Calculated properties

Within vdW-DF2, ZrCl4 on the bare rhenium (0001) surface (0.95 intact molecules per nm²) is found to have a shortest bond from adsorbate Zr to surface Re of 2.83 Å.